Calculated properties

(CH3)2NNH2* → N(CH3)2* + NH2* step on acac-precovered Ru(0001) (2.5 acac nm⁻²), 1.59 nm² cell, acac: acetylacetonate by harmonic transition-state theory on RPBE//rev-vdW-DF2 (remark: may be too fast, as any rise to the separated fragments isn't counted) -> log10 kf(200 °C) in s⁻¹ 9.3, log10 kf(300 °C) in s⁻¹ 10.0, log10 kf(400 °C) in s⁻¹ 10.5
reaction Rh(acac)(cod)* + O* → Rh(cod)* + CH3C(O)2CHC(CH3)O* on Rh(211), acac: acetylacetonate, cod: 1,5-cyclooctadiene by harmonic transition-state theory on rev-vdW-DF2 (remark: this method missed its lab check on barriers; the path may rise further; a lower path, on which other bonds change too, may exist; the barrier may be far too high, as the path may not begin at the reactant's lowest pose; only an estimate, as no saddle converged) -> log10(kf/s⁻¹) at 200 °C, per site at unit coverages -7.8, log10(kf/s⁻¹) at 300 °C, per site at unit coverages -4.4, log10(kf/s⁻¹) at 400 °C, per site at unit coverages -2.0, log10 of the reverse reaction rate per site in s⁻¹ at unit coverages and 300 °C -2.8
loss of one H from BH2OC(CF3)(CHC(CF3)(O))* to form BHOC(CF3)(CHC(CF3)(O))* and H* on iridium (211) by harmonic transition-state theory on r2SCAN+rVV10//rev-vdW-DF2 (remark: the same calculation in rev-vdW-DF2 missed its lab check on barriers; a bond is so stretched that an adsorbate may be little more than its pieces; a lower, chelated state may have been missed; the barrier may be far too high, as the path may not begin at the reactant's lowest pose) -> log10 kf(200 °C) in s⁻¹ 11.4, log10 kf(300 °C) in s⁻¹ 11.6, log10 kf(400 °C) in s⁻¹ 11.7
decomposition of adsorbed SiBrI3 to adsorbed SiI3 and adsorbed Br on the silicon-terminated (10-11) face of hexagonal MoSi2 by harmonic transition-state theory on RPBE//rev-vdW-DF2 (remark: the reactant is unbound in this method, so this means little) -> log10 kf(200 °C) in s⁻¹ 4.0, log10 kf(300 °C) in s⁻¹ 5.5, log10 kf(400 °C) in s⁻¹ 6.6
reaction MoH2Cp2* → MoH2(cyclo[CCHCHCHCH])(Cp)* + H* on Mo(110) precovered with 11.4 H per nm², 1.75 nm² of surface per periodic cell by harmonic transition-state theory on rev-vdW-DF2 (remark: this method missed its lab check on clean surfaces' barriers; an adsorbate's ring lies on the surface, and has nearly left its metal; an adsorbed state may be short-lived; the barrier may be far too high, as the path may not begin at the reactant's lowest pose; may be too fast, as any rise to the separated fragments isn't counted) -> log10 kf(200 °C) in s⁻¹ 2.4, log10 kf(300 °C) in s⁻¹ 4.3, log10 kf(400 °C) in s⁻¹ 5.7
dissociation step *CH3C(C)CH → *CH3CC + *CH on the (110) facet of RuAl terminated by both Al and Ru by harmonic transition-state theory on RPBE//rev-vdW-DF2 -> log10 kf(200 °C) in s⁻¹ 4.8, log10 kf(300 °C) in s⁻¹ 6.3, log10 kf(400 °C) in s⁻¹ 7.3, log10 of the reverse reaction rate per site in s⁻¹ at unit coverages and 300 °C 3.3
the reaction TiCl4* + SiH3* → TiCl3* + SiH3Cl* on Si/Ti-terminated C54-TiSi2(131) (axes a < b < c) by harmonic transition-state theory on r2SCAN+rVV10//rev-vdW-DF2 (remark: the same calculation in rev-vdW-DF2 missed its lab check on barriers; the saddle has no imaginary mode on a rigid slab; the barrier may be too low, as DFT didn't follow the whole path) -> log10(kf/s⁻¹) at 200 °C, per site at unit coverages -2.4, log10(kf/s⁻¹) at 300 °C, per site at unit coverages 0.3, log10(kf/s⁻¹) at 400 °C, per site at unit coverages 2.2, log10 of the reverse reaction rate per site in s⁻¹ at unit coverages and 300 °C 1.2
acac* → CH3CCHC(CH3)O* + O* on Co/Si-terminated CoSi2(110), acac: acetylacetonate by harmonic transition-state theory on r2SCAN+rVV10//rev-vdW-DF2 (remark: the same calculation in rev-vdW-DF2 missed its lab check on barriers) -> log10 kf(200 °C) in s⁻¹ 7.5, log10 kf(300 °C) in s⁻¹ 8.5, log10 kf(400 °C) in s⁻¹ 9.2, log10 of the reverse reaction rate per site in s⁻¹ at unit coverages and 300 °C -4.3
dissociation of Al(N(CH3)2)2* into Al(N(CH3)2)* and N(CH3)2* on Al-terminated NiAl(100) by harmonic transition-state theory on r2SCAN+rVV10//rev-vdW-DF2 (remark: the same calculation in rev-vdW-DF2 missed its lab check on barriers) -> log10 kf(200 °C) in s⁻¹ 3.5, log10 kf(300 °C) in s⁻¹ 5.2, log10 kf(400 °C) in s⁻¹ 6.4, log10 of the reverse reaction rate per site in s⁻¹ at unit coverages and 300 °C 3.6